First-principles data

| crystal | case | method | remark | initial-state O 1s binding-energy shift (relative to its element's mean in the defect-free film) [eV] | initial-state O 1s binding-energy shift (relative to the same atom without the defect) [eV] |
|---|---|---|---|---|---|
| InGaZnO$_{4}$ in a low-density amorphous state at 5.24 g/cm³ | O atom (bonded to 2 In and 2 Zn; 3.43 Å from the defect) at interstitial H (charge -1; as a hydroxyl; nearest metals Zn at 2.7 Å, In at 2.8 Å, Ga at 2.8 Å, In at 3.0 Å and Zn at 3.1 Å) | r2SCAN | not checked against measurements; a learned potential made the glass; metals trap two of the electrons, and in HSE06 such forms are almost never as stable as charge +1; includes a lasting rearrangement of the glass; without the cell's charged background, about 0.2 eV higher per unit of positive charge; with the core hole its sign may differ | -0.04 | -0.41 |